Q: What does DFT (PBE) give for the (10-10) surface of Ta2V3Si (space group P63/mmc) (4.3 Å film)?
A: The vacuum work function is 4.32 eV.

Task: estimate the WC result for the (111) surface of Ni3Ga (space group Pm-3m) (8.1 Å film).
Answer: net magnetic moment μ 0.20 μ_B/atom

Q: What does HSE06@PBE give for a sheet of MoTe4Br (space group P-1) (2 layers)?
A: The theoretical lowest direct band-gap energy E_dir is 1.402 eV.

Task: estimate the r2SCAN+rVV10 result for a (110) slab of CaGa2C2 (space group P2/m, No. 10) (5.1-Å-thick slab) (remark: doubtful: it includes the strain energy of another functional's geometry).
Answer: surface energy 0.45 J/m2

Task: estimate the LAK result for a neutral Sb vacancy (site 1 of 3) in BiSb7 (space group R3m) (32-atom cell, Sb-rich) (remark: doubtful: it includes the strain energy of another functional's geometry).
Answer: defect formation energy 1.30 eV

Q: What does DFT (PBE) give for a (100) slab of VO2(R) (6.9-Å-thick slab)?
A: The electronic density of states near the Fermi level (within about 0.2 eV) is 0.413 states/eV per atom, the degree of spin polarisation around E_F is 95.61 % and the largest on-site spin moment is 1.485 Bohr magnetons.

Q: What does rSCAN give for a (001) slab of LiH (space group Fm-3m, No. 225) (10.1-Å-thick slab)?
A: The VBM depth below vacuum is 4.36 eV.

Task: estimate the PBE0@PBE result for a neutral P vacancy defect in CsSbP2O8 (space group P-3, No. 147) (36-atom simulation cell).
Answer: theoretical largest spacing between adjacent energy levels near the Fermi level 3.696 eV, theoretical energy of the lowest unoccupied state relative to the highest occupied state 3.696 eV, net spin magnetic moment per cell 1 Bohr magnetons and largest on-site spin moment 0.355 Bohr magnetons

Q: What does r2SCAN meta-GGA give for Mo substituting for Nb in TiNbRu4Al2 (space group R-3m) (1 in 4)?
A: The ΔE_sub is 0.72 eV.

Task: estimate the WC result for a free-standing 2D crystal of Sc3SbTe6.
Answer: theoretical band-gap energy 0.50 eV

Q: What does DFT (PBEsol) give for a neutral O interstitial in CsIO3 (space group R3m, No. 160) (35-atom supercell, elemental reference states)?
A: The defect formation energy is 1.34 eV.

Task: estimate the HSE06@PBE result for the (11-20) surface of MgSiN2 (space group P3m1) (9.3 Å film).
Answer: VBM depth below vacuum 5.66 eV